Task: estimate the rVV10 result for Ti2Sn6S2AsSe13 (Cm).
Answer: cell parameter a 13.74 Å, lattice constant b 7.731 Å and c-axis lattice parameter 13.47 Å